Simulation summary

We ran r2SCAN+D3(BJ)-ATM+SOC on triclinic Ag$_{3}$LiCs$_{2}$Cl$_{4}$I$_{2}$ [#1] (remark: doubtful: it includes the strain energy of another functional's geometry) and found that its energy of mixing from CsLi2Cl2I and CsAg2Cl2I in the P21/m structure is 7.046 meV/atom.